Calculated properties

ordered Sn0.25Ge0.75Se in Pm, neutral missing Se atom (site 4 of 4), 32-atom supercell, referenced to the pure elements; PET-OMat-S (machine-learned potential) (remark: doubtful: it includes the strain energy of another functional's geometry); formation enthalpy: 2.08 eV
Sr3AsBr3 in Pm-3m, neutral Br self-interstitial, 28-atom supercell, referenced to the pure elements; DFT (PBEsol); formation enthalpy: -0.89 eV
Sr2HfZrO6 in Pmna, neutral antisite Hf on the Zr sublattice, 40-atom supercell, referenced to the pure elements; DFT (PBEsol) (remark: doubtful); formation enthalpy: -0.46 eV
paratellurite (TeO2), neutral missing Te atom, 24-atom cell, Te-rich growth conditions; PBE+D3(BJ) (remark: doubtful: it includes the strain energy of another functional's geometry); formation enthalpy: 5.59 eV
MoSiC2 in P3m1, neutral Si vacancy (site 1 of 2), 32-atom cell, from the pure elements; DFT (r2SCAN); formation enthalpy: 6.01 eV
MgCd2S2Se in Cm, neutral Mg vacancy, under -2.4% of biaxial strain in the (11-20) plane (on the ordered crystal's own axes), 24-atom cell, from the pure elements; PBE+D3 (remark: doubtful: it includes the strain energy of another functional's geometry); formation enthalpy: 5.49 eV
Ge3Si3N8 in P-6, neutral Si-on-Ge antisite, 28-atom cell, from the pure elements; DFT (PBEsol); formation enthalpy: -2.43 eV
YSc2InN4 in I-4m2, neutral missing N atom (next to 1 In, 3 Sc and 2 Y), 32-atom supercell, referenced to the pure elements; DFT (PBEsol) (remark: doubtful: it includes the strain energy of another functional's geometry); formation enthalpy: 2.98 eV
Al2O3 in R-3, neutral H interstitial, 70-atom cell, O-rich; DFT (PBEsol); formation enthalpy: 4.04 eV
Cu3Zn in P-6m2, neutral missing Cu atom (next to 9 Cu and 3 Zn), 36-atom cell, Zn-rich growth conditions; DFT (PBE) (remark: doubtful); formation enthalpy: 0.91 eV
Sn2SiGe3 in P3m1, neutral missing Sn atom (site 2 of 4), 36-atom supercell, referenced to the pure elements; DFT (LDA) (remark: doubtful: it includes the strain energy of another functional's geometry); formation enthalpy: 1.41 eV
GaAlPSb in R3m, neutral Sb-on-Ga antisite, 28-atom cell, from the pure elements; SevenNet-l3i5 (machine-learned potential); formation enthalpy: 1.09 eV